Simulation summary

r2SCAN meta-GGA gives Hg3Pb3SeTe5 [Cm, #8] a hole mass (harmonic mean over directions) of 0.536 m_e.
SOGGA predicts that CeCs2I5Br [Cm, #8] (remark: doubtful) has a hole mass (harmonic mean over directions) of 0.943 m_e.
r²SCAN+D3(BJ) predicts that Rb2NbO3F [I4mm] has a hole mass (harmonic mean over directions) of 1.654 m_e.
r2SCAN meta-GGA gives ScLaO3 [P21/m, #11] (remark: doubtful) a hole mass (harmonic mean over directions) of 2.122 m_e.
r2SCAN meta-GGA gives CsSbF4 [C2, #5] (remark: doubtful) a hole mass (harmonic mean over directions) of 5.025 m_e.
r2SCAN meta-GGA gives Li4Ba4Bi3Sb [I4mm] a hole mass (harmonic mean over directions) of 0.209 m_e and an energy of mixing from LiBaBi and LiBaSb in the P4/nmm structure of 0.928 meV/atom.
r²SCAN+D3(BJ) gives Ba4Cd4P4Br3Cl [R3m] (remark: doubtful) a hole mass (harmonic mean over directions) of 0.403 m_e.
r²SCAN+rVV10 predicts that a sheet of HfS2 [R-3m] (1 layer) has a hole mass (harmonic mean over directions) of 0.266 m_e.
mBEEF predicts that GaBiO3 [P21/c, #14] has a hole mass (harmonic mean over directions) of 2.153 m_e.
vdW-DF-cx gives AlGeTe3 [P-31m, #162] a hole mass (harmonic mean over directions) of 0.304 m_e.
AM05 predicts that ZnCaSrN2 [I4mm, #107] (remark: doubtful) has a hole mass (harmonic mean over directions) of 0.752 m_e.
MGGAC gives As4TeS5 [Cm, #8] a hole mass (harmonic mean over directions) of 0.511 m_e.
rVV10 gives a sheet of Mg2VI6 [C2/m] (1 layer) (remark: doubtful) a hole mass (harmonic mean over directions) of 3.990 m_e.
r²SCAN+rVV10 predicts that an isolated sheet of Pt3Hf2S7Se3 [Cm, #8] (2 layers) has a hole mass (harmonic mean over directions) of 0.256 m_e.
DFT-LDA gives MgAu2F8 [C2/m] (remark: doubtful) a hole mass (harmonic mean over directions) of 4.614 m_e.
HSE06 hybrid DFT predicts that Bi2Ga2Pt4Zr3Hf [C2, #5] has a hole mass (harmonic mean over directions) of 0.405 m_e and an energy of mixing from Zr2Pt2GaBi and Hf2Pt2GaBi in the I-42d structure of -0.378 meV/atom.
r2SCAN meta-GGA gives BiAlPt2Hf2 [I-42d, #122] a hole mass (harmonic mean over directions) of 0.475 m_e.
HSE06 hybrid DFT gives InNaFr2F6 [Fm-3m, #225] (remark: doubtful) a hole mass (harmonic mean over directions) of 2.171 m_e.
DFT-LDA predicts that AuK2Rb2Br2Cl [P2/m, #10] (remark: doubtful) has a hole mass (harmonic mean over directions) of 1.443 m_e.
vdW-DF-C09 predicts that SiBiTe3 [P-31m] has a hole mass (harmonic mean over directions) of 0.222 m_e.
DFT (PBEsol) predicts that Lu2S3O [Cm, #8] has a hole mass (harmonic mean over directions) of 0.907 m_e, a shear modulus (Hill average) of 33.14 GPa, a Young's modulus (Hill average) of 87.50 GPa, an energy of mixing from LuO2 and LuS2 in the C2/m structure of 112.1 meV/atom, a Poisson's ratio (Hill average) of 0.320 and a longitudinal speed of sound in a polycrystal of 4.337 km/s.
TASK gives Li2Ba2SbBi [P-6m2, #187] a hole mass (harmonic mean over directions) of 0.302 m_e.
r²SCAN+rVV10 gives AlInS3 [Cmc21, #36] a hole mass (harmonic mean over directions) of 0.904 m_e.
DFT (PBEsol) predicts that an isolated sheet of GaTaOCl4 [C2, #5] (1 layer) has a hole mass (harmonic mean over directions) of 0.669 m_e.